Simulation summary

4H-silicon carbide, Mg–B defect pair (Mg_Si–B_Si), on two quasi-cubic Si lattice sites, total spin moment 3 μB in the 0 charge state and 2 μB in the -1 charge state, a metastable rather than ground state in the -1 charge state by HSE06 hybrid DFT (remark: the spin is unsure) → generalized coordinate change ΔQ, charge states 0/-1 0.74 amu^½ Å, maximum atomic displacement between charge states 0 and -1 0.05 Å
the reaction HCOOH* → COOH* + H* on Ru(0001) precovered with 1.3 hfac per nm², 1.59 nm² cell, hfac: hexafluoroacetylacetonate by harmonic transition-state theory on rev-vdW-DF2 (remark: this method missed its lab check on clean surfaces' barriers; an adsorbed state may be short-lived) → log10 kf(200 °C) in s⁻¹ 9.5, log10 kf(300 °C) in s⁻¹ 10.0, log10 kf(400 °C) in s⁻¹ 10.4